Formula  Symmetry  Method  G [GPa]  Young's modulus (Y) [GPa]  ν  ρ [g/cm^3]  B [GPa]  A^U
Sr2Sc2(B2O5)(BO3)2  P-1  r²SCAN  52.7  137  0.30  3.65  102  2.1